crystal & space group & system & method & remark & electronic DOS in a window of about ±0.4 eV centered on the Fermi energy [states/eV per atom] \\
\hline
Sc4RuInGa2 & R-3m & neutral Ru vacancy, 32-atom cell & r2SCAN+rVV10+SOC & - & 0.428 \\
Ge2Si7C & R3m & - & PBEsol & doubtful: it relaxed to a cell whose proportions differ from the given one's by over 8% & 0.103 \\